DFT results

When substitutional antimony on the sulfur site in MgPbSSe [No. 160] (1 of 7 replaced) is calculated with PBE, the substitution energy E_sub is 2.33 eV.
When a (10-10)-oriented C3Hf2Ti surface [No. 164] (thickness t = 5.5 Å) is calculated with PBE, the work function Φ is 3.70 eV.
When alpha-magnesium sulfate is calculated with r2SCAN+D4 (remark: doubtful: it includes the strain energy of another functional's geometry), the formation energy from the elements is -2.21 eV per atom. Experiment gives it a formation enthalpy of -1284.9 kJ/mol (298 K).
We ran PBEsol on substitutional vanadium on the tungsten site (next to 2 Re and 6 W) in ReW6 [No. 12] (16.7% V-doped) and found that its electronic DOS in a window of about ±0.4 eV centered on the Fermi energy is 0.547 states/eV per atom.
We ran WC on a neutral aluminum antisite on the zirconium site in C14 zirconium dialuminide [No. 194] (periodic cell with 36 atoms) and found that its electronic DOS in a window of about ±0.4 eV centered on the Fermi energy is 0.405 states/eV per atom.
We ran PBEsol on a (010)-oriented Mg3O4Zn surface [No. 12] (thickness t = 6.0 Å) and found that its E_vac − E_CBM is 3.28 eV.
When the (001) surface of AgCuSn [I4/mmm] (12.8 Å film) is calculated with PBE, the mean nearest-neighbor separation is 2.738 Å, the film thickness t from the outermost nuclear positions is 10.16 Å and the minimum nearest-neighbour distance is 2.699 Å.
We ran LDA on a (11-20)-oriented AlGaN2 surface [No. 156] (thickness t = 9.4 Å) and found that its mean nearest-neighbor separation is 1.852 Å, its film thickness t from the outermost nuclear positions is 7.897 Å and its minimum nearest-neighbour distance is 1.785 Å.
We ran HSE06@PBE on CaCl2-type CaBr2 [Pnnm] and found that its calculated widest gap in the density of states around E_F is 5.964 eV and its calculated occupied-unoccupied gap is 5.964 eV.
When Zn8Se2TeS5 [Pm] is calculated with PBE, the average distance between Te and its 4 nearest neighbours is 2.581 Å and the average distance between S and its 4 nearest neighbours is 2.387 Å.
When the (100) surface of CdZn2S3 [I-4m2] (3.9 Å film) is calculated with HSE06@PBE, the E_vac − E_CBM is 3.34 eV.
We ran PBE+D3 on the (10-10) surface of SnGe [P63mc] (3.7 Å film, hydrogen-capped) and found that its E_vac − E_VBM is 4.58 eV.